First-principles data

GaS [R-3m], at 4 GPa by HSE06+D3 -> volumetric change -10.61 %
Ca4Zr3O10 [I4/mmm], at 6 GPa by HSE06 -> volumetric change -3.582 %
GeSe2 [I-42d], at 2 GPa by HSE06 -> volumetric change -9.273 %
Fe3CoPdMn [P3m1], at 10 GPa by r2SCAN -> volumetric change -5.699 %
C7H8Se [P2_1], at 1 GPa by r2SCAN+D3(BJ) -> volumetric change -7.920 %
IrCo8 [I4/mmm], at 8 GPa by PBEsol -> volumetric change -2.919 %
Sn7Si2C3 [P3m1], at 6 GPa by r2SCAN -> volumetric change -9.011 %
Hf2Zr2NbS10 [P3m1], at 1 GPa by r2SCAN+D3(BJ) -> volumetric change -2.679 %
Ge3Te4 [R-3m], at 4 GPa by r2SCAN+rVV10 -> volumetric change -7.904 %
Mo2Au [I4/mmm], at 10 GPa by r2SCAN -> volumetric change -3.739 %
MnCo3Ga2 [P-3m1], at 6 GPa by r2SCAN -> volumetric change -2.986 %
LuScCu2O2Se2 [P4mm], at 5 GPa by HSE06 -> volumetric change -4.777 %
C6H8O4 [P1], at 2 GPa by r2SCAN+D3(BJ) (remark: doubtful) -> volumetric change -10.27 %
Hf6CoGa2 [P-62m], at 8 GPa by r2SCAN -> volumetric change -5.442 %
KScRu2O6 [P4/mmm], at 12 GPa by r2SCAN -> volumetric change -5.223 %
CoPtPdSi3 [P4mm], at 15 GPa by r2SCAN -> volumetric change -6.298 %
FeGaAl [I4mm], at 8 GPa by HSE06 -> volumetric change -4.321 %
Co2Al3 [I4/mmm], at 1.5 GPa by PBEsol -> volumetric change -0.920 %
Hg4Zn2S3Te3 [P3m1], at 1.5 GPa by r2SCAN -> volumetric change -2.723 %
La4BiS7 [P-4m2], at 3 GPa by r2SCAN -> volumetric change -3.789 %
K2MgCoH6 [P-3m1], at 2.5 GPa by r2SCAN -> volumetric change -9.031 %
CdS [R3m], at 4.5 GPa by HSE06 -> volumetric change -6.346 %
AgCu7 [P-6m2], at 6 GPa by r2SCAN -> volumetric change -4.245 %
Ge3Sn4C3 [R3m], at 2.5 GPa by r2SCAN -> volumetric change -3.316 %